When an H atom (of a hydroxyl; nearest O at 1.002 and 1.73 Å; its O has In at 2.14 Å (which has 4 O), In at 2.20 Å (5 O), In at 2.58 Å (6 O)) at an O vacancy holding two H (charge +2; as one H on metal and a hydroxyl; the missing O was bonded to 3 In; nearest metals In at 1.9 Å, In at 2.2 Å, In at 2.7 Å, In at 3.1 Å and In at 3.3 Å) in a-InZnO (In:Zn = 5:1) is calculated with LAK on r2SCAN geometries (remark: such values missed their lab check, which had only other elements; a learned potential made the glass), the ²H quadrupole coupling constant C_Q is 0.186 MHz and the asymmetry ηQ of the quadrupole coupling tensor is 0.04.
We ran LAK on r2SCAN geometries on an H atom (neighbours In at 1.81 Å (which has 4 O), In at 2.19 Å (5 O); nearest O at 2.65 and 2.65 Å) at an O vacancy holding one H (charge -1; as H on metal; the missing O was bonded to 3 In and 1 Ga; nearest metals In at 2.2 Å, In at 2.6 Å, Ga at 2.7 Å, In at 2.8 Å and In at 3.3 Å) in a-InGaZnO (In:Ga:Zn = 5:1:6) (remark: such values missed their lab check, which had only other elements; a learned potential made the glass; it may ionize in a larger cell; metals trap two of the electrons, and in HSE06 such forms are almost never as stable as charge +1) and found that its ²H quadrupole coupling constant C_Q is 0.047 MHz and its asymmetry ηQ of the quadrupole coupling tensor is 0.40.
When an H atom (of a hydroxyl; nearest O at 0.983 and 1.88 Å; its O has Ga at 1.91 Å (which has 4 O), Ga at 1.93 Å (5 O)) at interstitial H (charge +1; as a hydroxyl; nearest metals Ga at 2.4 Å, Ga at 2.4 Å, Ga at 2.8 Å, Zn at 2.9 Å and Ga at 3.0 Å) in a-InGaZnO (In:Ga:Zn = 1:4:1) is calculated with r2SCAN (remark: such values missed their lab check, which had only other elements; a learned potential made the glass), the ²H quadrupole coupling constant C_Q is 0.239 MHz and the asymmetry ηQ of the quadrupole coupling tensor is 0.09.
We ran LAK on r2SCAN geometries on an H atom (neighbours Zn at 1.74 Å (which has 3 O), Zn at 1.80 Å (4 O); nearest O at 2.66 and 2.77 Å) at an O vacancy holding one H (charge -1; as H on metal; the missing O was bonded to 1 In and 3 Zn; nearest metals Zn at 1.9 Å, Zn at 2.1 Å, Zn at 2.1 Å, In at 2.2 Å and Zn at 3.1 Å) in amorphous In-Zn oxide (In:Zn = 1:3) (remark: such values missed their lab check, which had only other elements; a learned potential made the glass; it may ionize in a larger cell; metals trap two of the electrons, and in HSE06 such forms are almost never as stable as charge +1) and found that its ²H quadrupole coupling constant C_Q is 0.062 MHz and its asymmetry ηQ of the quadrupole coupling tensor is 0.05.
When an H atom (neighbours Ga at 1.55 Å (which has 4 O), Zn at 2.11 Å (4 O); nearest O at 2.28 and 2.48 Å) at interstitial H (charge -1; as H on metal; nearest metals Ga at 1.5 Å, Zn at 2.1 Å, Ga at 2.7 Å, Zn at 2.9 Å and Ga at 3.1 Å) in a-GaZnO (Ga:Zn = 1:1) is calculated with r2SCAN (remark: such values missed their lab check, which had only other elements; a learned potential made the glass; usually not the lowest form at this charge; includes a lasting rearrangement of the glass), the ²H quadrupole coupling constant C_Q is 0.087 MHz and the asymmetry ηQ of the quadrupole coupling tensor is 0.05.
We ran r2SCAN on an H atom (neighbours Ga at 1.62 Å (which has 3 O), Zn at 1.90 Å (3 O); nearest O at 2.74 and 2.78 Å) at an O vacancy holding two H (charge +2; as one H on metal and a hydroxyl; the missing O was bonded to 2 Ga and 1 Zn; nearest metals Ga at 1.7 Å, Zn at 2.0 Å, Ga at 2.9 Å, Zn at 3.0 Å and Ga at 3.3 Å) in a-GaZnO (Ga:Zn = 1:5) (remark: such values missed their lab check, which had only other elements; a learned potential made the glass) and found that its ²H quadrupole coupling constant C_Q is 0.062 MHz and its asymmetry ηQ of the quadrupole coupling tensor is 0.32.
When an H atom (neighbours Zn at 1.67 Å (which has 3 O), Zn at 1.76 Å (3 O), Zn at 1.92 Å (3 O); nearest O at 2.46 and 2.78 Å; H at 2.07 Å) at an O vacancy holding two H (charge 0; as two H on metals; the missing O was bonded to 1 Ga and 3 Zn; nearest metals Zn at 2.0 Å, Ga at 2.2 Å, Zn at 2.3 Å, Zn at 2.3 Å and Ga at 3.3 Å) in a-GaZnO (Ga:Zn = 1:2) is calculated with LAK on r2SCAN geometries (remark: such values missed their lab check, which had only other elements; a learned potential made the glass), the ²H quadrupole coupling constant C_Q is -0.047 MHz and the asymmetry ηQ of the quadrupole coupling tensor is 0.17.
When an H atom (neighbours In at 1.75 Å (which has 4 O), In at 2.45 Å (5 O); nearest O at 2.69 and 2.72 Å) at an O vacancy holding two H (charge 0; as two H on metals; the missing O was bonded to 4 In; nearest metals In at 2.1 Å, In at 2.3 Å, In at 2.4 Å, In at 2.8 Å and Zn at 3.7 Å) in amorphous In-Zn oxide (In:Zn = 2:1) is calculated with LAK on r2SCAN geometries (remark: such values missed their lab check, which had only other elements; a learned potential made the glass), the ²H quadrupole coupling constant C_Q is 0.062 MHz and the asymmetry ηQ of the quadrupole coupling tensor is 0.12.
When an H atom (of a hydroxyl; nearest O at 1.005 and 1.71 Å; its O has Ga at 1.92 Å (which has 4 O), Zn at 2.05 Å (4 O), Zn at 2.16 Å (4 O)) at an O vacancy holding two H (charge +2; as one H on metal and a hydroxyl; the missing O was bonded to 4 Zn; nearest metals Zn at 1.8 Å, Zn at 2.1 Å, Zn at 2.7 Å, Zn at 2.9 Å and Ga at 3.5 Å) in amorphous In-Ga-Zn oxide (In:Ga:Zn = 1:3:6) is calculated with r2SCAN (remark: such values missed their lab check, which had only other elements; a learned potential made the glass), the ²H quadrupole coupling constant C_Q is 0.183 MHz and the asymmetry ηQ of the quadrupole coupling tensor is 0.01.
We ran HSE06 on r2SCAN geometries on an H atom (neighbours Zn at 1.65 Å (which has 3 O), Zn at 1.67 Å (3 O); nearest O at 2.69 and 2.85 Å) at an O vacancy holding two H (charge +2; as one H on metal and a hydroxyl; the missing O was bonded to 1 Ga and 3 Zn; nearest metals Zn at 1.9 Å, Zn at 2.0 Å, Zn at 2.3 Å, Ga at 3.1 Å and Zn at 3.4 Å) in amorphous In-Ga-Zn oxide (In:Ga:Zn = 2:1:3) (remark: such values missed their lab check, which had only other elements; a learned potential made the glass) and found that its ²H quadrupole coupling constant C_Q is 0.059 MHz and its asymmetry ηQ of the quadrupole coupling tensor is 0.63.
When an H atom (neighbours Ga at 1.68 Å (which has 4 O), In at 1.90 Å (5 O); nearest O at 2.30 and 2.40 Å) at interstitial H (charge -1; as H on metal; nearest metals Ga at 1.7 Å, In at 1.9 Å, Ga at 3.0 Å, In at 3.2 Å and In at 3.4 Å) in amorphous In-Ga oxide (In:Ga = 2:1) is calculated with HSE06 on r2SCAN geometries (remark: such values missed their lab check, which had only other elements; a learned potential made the glass; the structure isn't a minimum in HSE06; usually not the lowest form at this charge), the ²H quadrupole coupling constant C_Q is 0.063 MHz and the asymmetry ηQ of the quadrupole coupling tensor is 0.40.
When an H atom (of a hydroxyl; nearest O at 0.982 and 1.81 Å; its O has Zn at 1.99 Å (which has 4 O), In at 2.17 Å (6 O), Ga at 2.27 Å (5 O)) at interstitial H (charge +1; as a hydroxyl; nearest metals Zn at 2.3 Å, Ga at 2.6 Å, Ga at 2.7 Å, In at 2.9 Å and Zn at 2.9 Å) in amorphous In-Ga-Zn oxide (In:Ga:Zn = 1:1:4) is calculated with HSE06 on r2SCAN geometries (remark: such values missed their lab check, which had only other elements; a learned potential made the glass), the ²H quadrupole coupling constant C_Q is 0.244 MHz and the asymmetry ηQ of the quadrupole coupling tensor is 0.01.
We ran r2SCAN on an H atom (neighbours Ga at 1.58 Å (which has 2 O), Ga at 1.90 Å (4 O); nearest O at 2.23 and 2.49 Å) at an O vacancy with one H 2.3 Å away (charge -1; as H on metal; the missing O was bonded to 3 Ga; the metals nearest to the vacant site are Ga at 1.0 Å, Ga at 1.7 Å, Ga at 3.0 Å, Ga at 3.5 Å and Ga at 3.6 Å) in non-crystalline Ga2O3 (remark: such values missed their lab check, which had only other elements; a learned potential made the glass; metals trap two of the electrons; includes a lasting rearrangement of the glass) and found that its ²H quadrupole coupling constant C_Q is 0.091 MHz and its asymmetry ηQ of the quadrupole coupling tensor is 0.13.
We ran r2SCAN on an H atom (of a hydroxyl; nearest O at 0.962 and 2.61 Å; its O has Zn at 1.93 Å (which has 4 O), Zn at 2.00 Å (5 O)) at interstitial H (charge -1; as a hydroxyl; nearest metals Zn at 2.4 Å, Zn at 2.5 Å, In at 2.9 Å, Zn at 3.0 Å and In at 3.1 Å) in a-InZnO (In:Zn = 1:2) (remark: such values missed their lab check, which had only other elements; a learned potential made the glass; it may ionize in a larger cell; metals trap two of the electrons, and in HSE06 such forms are almost never as stable as charge +1; includes a lasting rearrangement of the glass) and found that its ²H quadrupole coupling constant C_Q is 0.319 MHz and its asymmetry ηQ of the quadrupole coupling tensor is 0.02.
We ran r2SCAN on an H atom (neighbours In at 1.91 Å (which has 5 O), In at 2.08 Å (5 O); nearest O at 2.65 and 2.69 Å) at an O vacancy holding one H (charge +1; as H on metal; the missing O was bonded to 4 In; nearest metals In at 2.1 Å, In at 2.1 Å, In at 2.4 Å, In at 2.5 Å and In at 3.5 Å) in non-crystalline In2O3 (remark: such values missed their lab check, which had only other elements; a learned potential made the glass) and found that its ²H quadrupole coupling constant C_Q is 0.032 MHz and its asymmetry ηQ of the quadrupole coupling tensor is 0.63.
When an H atom (neighbours In at 1.75 Å (which has 4 O), In at 2.40 Å (5 O); nearest O at 2.67 and 2.73 Å) at an O vacancy holding one H (charge -1; as H on metal; the missing O was bonded to 4 In; nearest metals In at 2.1 Å, In at 2.1 Å, In at 2.5 Å, In at 2.6 Å and In at 2.8 Å) in a-InGaZnO (In:Ga:Zn = 3:1:1) is calculated with r2SCAN (remark: such values missed their lab check, which had only other elements; a learned potential made the glass; it may ionize in a larger cell; metals trap two of the electrons, and in HSE06 such forms are almost never as stable as charge +1), the ²H quadrupole coupling constant C_Q is 0.057 MHz and the asymmetry ηQ of the quadrupole coupling tensor is 0.21.
When an H atom (of a hydroxyl; nearest O at 0.974 and 2.07 Å; its O has Ga at 1.89 Å (which has 4 O), Ga at 2.03 Å (6 O)) at interstitial H (charge +1; as a hydroxyl; nearest metals Ga at 2.3 Å, Ga at 2.5 Å, Ga at 2.5 Å, Ga at 2.7 Å and Ga at 3.2 Å) in a-InGaO (In:Ga = 1:5) is calculated with HSE06 on r2SCAN geometries (remark: such values missed their lab check, which had only other elements; a learned potential made the glass), the ²H quadrupole coupling constant C_Q is 0.267 MHz and the asymmetry ηQ of the quadrupole coupling tensor is 0.09.
When an H atom (neighbours Ga at 1.52 Å (which has 3 O), In at 2.14 Å (5 O); nearest O at 2.40 and 2.44 Å; H at 2.24 Å) at an O vacancy holding two H (charge 0; as two H on metals; the missing O was bonded to 2 In and 2 Ga; nearest metals Ga at 2.2 Å, In at 2.3 Å, In at 2.4 Å, Ga at 2.5 Å and In at 3.4 Å) in a-InGaZnO (In:Ga:Zn = 2:3:1) is calculated with r2SCAN (remark: such values missed their lab check, which had only other elements; a learned potential made the glass), the ²H quadrupole coupling constant C_Q is 0.108 MHz and the asymmetry ηQ of the quadrupole coupling tensor is 0.06.
When an H atom (of a hydroxyl; nearest O at 0.974 and 1.90 Å; its O has Ga at 1.96 Å (which has 5 O), In at 2.21 Å (5 O), In at 2.46 Å (6 O)) at an O vacancy holding two H (charge +2; as one H on metal and a hydroxyl; the missing O was bonded to 2 In and 2 Ga; nearest metals Ga at 1.7 Å, In at 2.3 Å, In at 2.4 Å, Ga at 2.6 Å and In at 3.5 Å) in a-InGaZnO (In:Ga:Zn = 3:2:1) is calculated with LAK on r2SCAN geometries (remark: such values missed their lab check, which had only other elements; a learned potential made the glass), the ²H quadrupole coupling constant C_Q is 0.266 MHz and the asymmetry ηQ of the quadrupole coupling tensor is 0.09.
When an H atom (neighbours Ga at 1.67 Å (which has 3 O), Ga at 1.85 Å (3 O); nearest O at 2.69 and 2.70 Å) at an O vacancy holding one H (charge +1; as H on metal; the missing O was bonded to 2 Ga and 1 Zn; nearest metals Ga at 1.8 Å, Ga at 1.9 Å, Zn at 2.2 Å, Ga at 2.9 Å and Zn at 3.4 Å) in a-InGaZnO (In:Ga:Zn = 1:3:2) is calculated with HSE06 on r2SCAN geometries (remark: such values missed their lab check, which had only other elements; a learned potential made the glass), the ²H quadrupole coupling constant C_Q is 0.077 MHz and the asymmetry ηQ of the quadrupole coupling tensor is 0.16.
We ran r2SCAN on an H atom (neighbours In at 1.77 Å (which has 5 O); nearest O at 2.64 and 2.72 Å) at an O vacancy holding one H (charge -1; as H on metal; the missing O was bonded to 2 In, 1 Ga and 1 Zn; nearest metals Zn at 2.0 Å, In at 2.2 Å, In at 2.3 Å, Ga at 2.5 Å and Ga at 3.3 Å) in a-InGaZnO (In:Ga:Zn = 4:1:1) (remark: such values missed their lab check, which had only other elements; a learned potential made the glass; it may ionize in a larger cell; metals trap two of the electrons, and in HSE06 such forms are almost never as stable as charge +1) and found that its ²H quadrupole coupling constant C_Q is 0.056 MHz and its asymmetry ηQ of the quadrupole coupling tensor is 0.01.
When an H atom (neighbours In at 1.73 Å (which has 3 O); nearest O at 2.56 and 3.03 Å) at an O vacancy holding one H (charge +1; as H on metal; the missing O was bonded to 4 In; nearest metals In at 2.0 Å, In at 2.5 Å, In at 2.6 Å, In at 3.4 Å and In at 4.2 Å) in a-InGaZnO (In:Ga:Zn = 10:1:1) is calculated with LAK on r2SCAN geometries (remark: such values missed their lab check, which had only other elements; a learned potential made the glass), the ²H quadrupole coupling constant C_Q is 0.064 MHz and the asymmetry ηQ of the quadrupole coupling tensor is 0.02.
When an H atom (neighbours Zn at 1.68 Å (which has 4 O), In at 1.89 Å (5 O); nearest O at 2.40 and 2.60 Å) at interstitial H (charge -1; as H on metal; nearest metals Zn at 1.7 Å, In at 1.9 Å, Zn at 2.6 Å, In at 3.2 Å and In at 3.3 Å) in a-InGaZnO (In:Ga:Zn = 5:1:3) is calculated with LAK on r2SCAN geometries (remark: such values missed their lab check, which had only other elements; a learned potential made the glass; usually not the lowest form at this charge; includes a lasting rearrangement of the glass), the ²H quadrupole coupling constant C_Q is 0.065 MHz and the asymmetry ηQ of the quadrupole coupling tensor is 0.29.
We ran LAK on r2SCAN geometries on an H atom (of a hydroxyl; nearest O at 0.994 and 3.08 Å; its O has Zn at 1.91 Å (which has 4 O), Zn at 1.94 Å (4 O), Zn at 2.13 Å (5 O)) at interstitial H (charge -1; as a hydroxyl; nearest metals Zn at 2.0 Å, Zn at 2.3 Å, Zn at 2.5 Å, Zn at 2.5 Å and Zn at 2.8 Å) in a-InZnO (In:Zn = 1:5) (remark: such values missed their lab check, which had only other elements; a learned potential made the glass; it may ionize in a larger cell; metals trap two of the electrons, and in HSE06 such forms are almost never as stable as charge +1) and found that its ²H quadrupole coupling constant C_Q is 0.210 MHz and its asymmetry ηQ of the quadrupole coupling tensor is 0.07.
When an H atom (neighbours In at 1.97 Å (which has 5 O), In at 2.12 Å (5 O), In at 2.38 Å (5 O); nearest O at 2.60 and 2.62 Å) at an O vacancy holding one H (charge +1; as H on metal; the missing O was bonded to 4 In; nearest metals In at 2.2 Å, In at 2.3 Å, In at 2.3 Å, In at 2.4 Å and In at 3.6 Å) in amorphous In-Ga oxide (In:Ga = 3:1) is calculated with LAK on r2SCAN geometries (remark: such values missed their lab check, which had only other elements; a learned potential made the glass), the ²H quadrupole coupling constant C_Q is -0.024 MHz and the asymmetry ηQ of the quadrupole coupling tensor is 0.59.
We ran LAK on r2SCAN geometries on an H atom (of a hydroxyl; nearest O at 0.973 and 2.25 Å; its O has Ga at 2.09 Å (which has 4 O), In at 2.40 Å (6 O), In at 2.40 Å (6 O)) at interstitial H (charge -1; as a hydroxyl; nearest metals Ga at 2.6 Å, In at 2.6 Å, In at 2.6 Å, Ga at 3.1 Å and In at 3.2 Å) in amorphous In-Ga oxide (In:Ga = 1:1) (remark: such values missed their lab check, which had only other elements; a learned potential made the glass; it may ionize in a larger cell; metals trap two of the electrons, and in HSE06 such forms are almost never as stable as charge +1; includes a lasting rearrangement of the glass) and found that its ²H quadrupole coupling constant C_Q is 0.280 MHz and its asymmetry ηQ of the quadrupole coupling tensor is 0.03.
When an H atom (of a hydroxyl; nearest O at 0.976 and 2.65 Å; its O has Ga at 2.01 Å (which has 5 O), Zn at 2.02 Å (5 O), Ga at 2.21 Å (5 O); H at 1.83 Å) at two interstitial H from a split H2 (charge 0; as one H on metal and a hydroxyl; the metals nearest to either H are Zn at 1.6 Å, Ga at 2.4 Å, Zn at 2.5 Å, Ga at 2.6 Å and Zn at 2.7 Å) in low-density non-crystalline InGaZnO4 (mass density 5.53 g/cm³) is calculated with r2SCAN (remark: such values missed their lab check, which had only other elements; a learned potential made the glass), the ²H quadrupole coupling constant C_Q is 0.267 MHz and the asymmetry ηQ of the quadrupole coupling tensor is 0.02.
When an H atom (of a hydroxyl; nearest O at 0.974 and 2.38 Å; its O has In at 2.16 Å (which has 5 O), In at 2.24 Å (5 O), In at 2.65 Å (5 O)) at an O vacancy holding two H (charge +2; as one H on metal and a hydroxyl; the missing O was bonded to 2 In, 1 Ga and 1 Zn; nearest metals Zn at 2.0 Å, In at 2.2 Å, In at 2.3 Å, Ga at 2.5 Å and In at 3.4 Å) in amorphous In-Ga-Zn oxide (In:Ga:Zn = 1:2:1) is calculated with r2SCAN (remark: such values missed their lab check, which had only other elements; a learned potential made the glass), the ²H quadrupole coupling constant C_Q is 0.276 MHz and the asymmetry ηQ of the quadrupole coupling tensor is 0.05.
When an H atom (neighbours In at 1.83 Å (which has 5 O), In at 1.85 Å (5 O); nearest O at 2.37 and 2.57 Å) at interstitial H (charge -1; as H on metal; nearest metals In at 1.8 Å, In at 1.9 Å, Zn at 2.9 Å, Zn at 3.0 Å and Zn at 3.2 Å) in amorphous In-Zn oxide (In:Zn = 1:1) is calculated with LAK on r2SCAN geometries (remark: such values missed their lab check, which had only other elements; a learned potential made the glass; usually not the lowest form at this charge), the ²H quadrupole coupling constant C_Q is 0.083 MHz and the asymmetry ηQ of the quadrupole coupling tensor is 0.07.
We ran LAK on r2SCAN geometries on an H atom (neighbours Ga at 1.67 Å (which has 3 O), Ga at 1.69 Å (3 O); nearest O at 2.78 and 2.79 Å) at an O vacancy holding one H (charge +1; as H on metal; the missing O was bonded to 3 Ga; nearest metals Ga at 1.7 Å, Ga at 1.8 Å, Ga at 2.6 Å, Ga at 3.3 Å and Ga at 3.4 Å) in amorphous Ga-Zn oxide (Ga:Zn = 5:1) (remark: such values missed their lab check, which had only other elements; a learned potential made the glass; includes a lasting rearrangement of the glass) and found that its ²H quadrupole coupling constant C_Q is 0.083 MHz and its asymmetry ηQ of the quadrupole coupling tensor is 0.29.
When an H atom (of a hydroxyl; nearest O at 1.007 and 1.66 Å; its O has Ga at 1.92 Å (which has 4 O), Zn at 2.21 Å (3 O), In at 2.23 Å (6 O)) at interstitial H (charge -1; as a hydroxyl; nearest metals Ga at 2.3 Å, Zn at 2.6 Å, In at 2.7 Å, Ga at 2.8 Å and In at 2.8 Å) in amorphous In-Ga-Zn oxide (In:Ga:Zn = 3:1:2) is calculated with HSE06 on r2SCAN geometries (remark: such values missed their lab check, which had only other elements; a learned potential made the glass; it may ionize in a larger cell; metals trap two of the electrons, and in HSE06 such forms are almost never as stable as charge +1), the ²H quadrupole coupling constant C_Q is 0.180 MHz and the asymmetry ηQ of the quadrupole coupling tensor is 0.05.
When an H atom (of a hydroxyl; nearest O at 0.976 and 2.57 Å; its O has Ga at 2.10 Å (which has 5 O), In at 2.18 Å (5 O), In at 2.32 Å (6 O)) at interstitial H (charge -1; as a hydroxyl; nearest metals Ga at 2.5 Å, Ga at 2.6 Å, In at 2.6 Å, Ga at 2.8 Å and In at 2.8 Å) in amorphous In-Ga oxide (In:Ga = 1:2) is calculated with r2SCAN (remark: such values missed their lab check, which had only other elements; a learned potential made the glass; metals trap two of the electrons, and in HSE06 such forms are almost never as stable as charge +1; includes a lasting rearrangement of the glass), the ²H quadrupole coupling constant C_Q is 0.270 MHz and the asymmetry ηQ of the quadrupole coupling tensor is 0.04.